clean Cu(111), reaction [C5H4N]* + Ru(chd)(CO)3 → [C5H4N]Ru(chd)(CO)2* + CO (Ru(chd)(CO)3 = tricarbonyl(1,3-cyclohexadiene)ruthenium) at a full inhibitor layer of pyridine (bound by pyridine → C5H4N* + ½ H2; 4.7 per nm²), lateral cell area: 1.48 nm² by optB88-vdW//r²SCAN+rVV10 (remark: not checked against measurements; a surface atom is drawn up, over an unknown barrier; from a constrained structure, not a true saddle) → E_TS − E(separated reactants) 2.48 eV, activation barrier relative to the adsorbed state 3.06 eV
bare WC(0001), W-terminated, reaction RuCp2 → C10H9Ru* + H* (by C-H scission; RuCp2 = bis(cyclopentadienyl)ruthenium), lateral cell area: 0.88 nm² by RPBE//r²SCAN+rVV10 (remark: r2SCAN+rVV10 missed its lab check on barriers; the saddle may be that of another motion) → E_TS − E(separated reactants) 0.79 eV
bare Ru(0001), reaction AlEt3 → AlEt2* + Et* (AlEt3 = triethylaluminium) at a full inhibitor layer of butanethiol (bound by BuSH → C4H9S* + ½ H2; 5.7 per nm²), 1.57 nm² cell by r²SCAN+rVV10 (remark: not checked against measurements; from a constrained structure, not a true saddle; the inhibitors move aside, over an unknown barrier) → E_TS − E(separated reactants) 2.93 eV, activation barrier relative to the adsorbed state 3.48 eV
clean TiN(100) surface, reaction RuCpEt(CO)2 → Ru(C5H5)Et(CO)* + CO* (RuCpEt(CO)2 = dicarbonyl(cyclopentadienyl)(ethyl)ruthenium) at a full inhibitor layer of acetic acid (bound by AcOH → C2H3O2* + ½ H2; 5.6 per nm²), lateral cell area: 1.78 nm² by rev-vdW-DF2//r²SCAN+rVV10 (remark: not checked against measurements; an unconfirmed saddle) → E_TS − E(separated reactants) 2.02 eV, activation barrier relative to the adsorbed state 2.38 eV, ΔE_TS = E_TS(with inhibitor) − E_TS(without inhibitor), best site on each surface 2.21 eV
(2×1)-reconstructed Si(100) with each dimer capped by one OH and one H (OH groups all on the same side of the row), reaction Si-H* + MoCl5 → Si-Cl* + MoHCl4 at a full inhibitor layer of (dimethylamino)trimethylsilane (bound by SiMe3(NMe2) + H* → SiC3H9* + C2H7N; 3.4 per nm²), less one molecule per cell,, lateral cell area: 1.18 nm² by HSE06-D3(BJ)//r²SCAN+rVV10 (remark: not checked against measurements; an unconfirmed saddle; its electronic state is in doubt) → E_TS − E(separated reactants) 0.34 eV, ΔE_TS = E_TS(with inhibitor) − E_TS(without inhibitor), best site on each surface 0.87 eV
bare W(110), reaction Mo(NtBu)2(NMe2)2 → Mo(NtBu)2(NMe2)* + NMe2* (Mo(NtBu)2(NMe2)2 = bis(tert-butylimido)bis(dimethylamido)molybdenum) at a full inhibitor layer of butanethiol (bound by BuSH → C4H9S* + ½ H2; 6.1 per nm²), 1.48 nm² cell by rev-vdW-DF2//r²SCAN+rVV10 (remark: not checked against measurements; a surface atom is drawn up, over an unknown barrier; from a constrained structure, not a true saddle) → E_TS − E(separated reactants) 8.95 eV, activation barrier relative to the adsorbed state 9.46 eV, ΔE_TS = E_TS(with inhibitor) − E_TS(without inhibitor), best site on each surface 13.70 eV
0.50 ML O/Mo(110) in the (2×1) phase (3-fold hollow sites), reaction [C4H9S]* + MoO2Cl2 → Cl* + [C4H9S]MoO2Cl at a full inhibitor layer of butanethiol (bound by BuSH → C4H9S* + ½ H2; 5.0 per nm²), lateral cell area: 1.82 nm² by r²SCAN+rVV10 (remark: not checked against measurements; from a constrained structure, not a true saddle; the top may be a constrained point on the way into the layer) → E_TS − E(separated reactants) 0.61 eV
amorphous Si3N4 with surface densities of 4.3 NH2 and 4.3 NH per nm², reaction N-H* + HfCp(NMe2)3 → N-Hf(C5H5)(NMe2)2* + HNMe2 (HfCp(NMe2)3 = (cyclopentadienyl)tris(dimethylamido)hafnium) at a full inhibitor layer of octylphosphonic acid (bound by OctPO3H2 + NH2* → PC8H18O3* + NH3; 4.3 per nm²), lateral cell area: 1.16 nm² by ωB97M-V//r²SCAN+rVV10 (remark: not checked against measurements; from a constrained structure, not a true saddle; its edge-sharing tetrahedra may be unusually reactive; one patch of a glass that a learned potential made; other bonds change too; the slab has a lower form) → E_TS − E(separated reactants) 13.11 eV, activation barrier relative to the adsorbed state 13.82 eV, ΔE_TS = E_TS(with inhibitor) − E_TS(without inhibitor), best site on each surface 13.65 eV
distorted cubic TaN(100), bare, reaction HfCp(NMe2)3 → Hf(C5H5)(NMe2)2* + NMe2* (HfCp(NMe2)3 = (cyclopentadienyl)tris(dimethylamido)hafnium), lateral cell area: 1.54 nm² by RPBE//r²SCAN+rVV10 (remark: r2SCAN+rVV10 missed its lab check on barriers; a structure isn't fully relaxed; its electronic state is in doubt; the ideal slab's distortion is peculiar to this cell) → E_TS − E(separated reactants) 0.77 eV
wurtzite CoO(0001) with 5.7 bridging OH per nm² (a model of cobalt's native oxide), reaction O-[C3H9Si]* + Ru(EtCp)2 → O-Ru(EtCp)* + [C3H9Si]EtCp (Ru(EtCp)2 = bis(ethylcyclopentadienyl)ruthenium) at a full inhibitor layer of (dimethylamino)trimethylsilane (bound by SiMe3(NMe2) + H* → SiC3H9* + C2H7N; 2.8 per nm²), 1.40 nm² cell by r²SCAN+rVV10 (remark: not checked against measurements; from a constrained structure, not a true saddle) → E_TS − E(separated reactants) 5.74 eV, activation barrier relative to the adsorbed state 6.34 eV
a-HfO2 (6.7 OH/nm²), reaction O-H* + Hf(OiPr)4 → O-Hf(OiPr)3* + iPrOH (Hf(OiPr)4 = tetraisopropoxohafnium) at a full inhibitor layer of (dimethylamino)trimethylsilane (bound by SiMe3(NMe2) + H* → SiC3H9* + C2H7N; 2.5 per nm²), lateral cell area: 1.19 nm² by rev-vdW-DF2//r²SCAN+rVV10 (remark: not checked against measurements; a surface atom is drawn up, over an unknown barrier; one patch of a glass that a learned potential made; the top may be a constrained point on the way into the layer) → E_TS − E(separated reactants) 0.34 eV, ΔE_TS = E_TS(with inhibitor) − E_TS(without inhibitor), best site on each surface 2.46 eV
a-SiO2 (4.1 OH/nm²), reaction O-[C3H9Si]* + TiBr4 → O-TiBr3* + [C3H9Si]Br at a full inhibitor layer of (dimethylamino)trimethylsilane (bound by SiMe3(NMe2) + H* → SiC3H9* + C2H7N; 2.8 per nm²), lateral cell area: 1.45 nm² by optB88-vdW//r²SCAN+rVV10 (remark: not checked against measurements; one patch of a glass that a learned potential made; the slab has a lower form) → E_TS − E(separated reactants) 1.32 eV, activation barrier relative to the adsorbed state 1.98 eV, reaction energy with the products still adsorbed, referenced to the separated reactants -0.04 eV, reaction energy between isolated reactants and isolated products -0.02 eV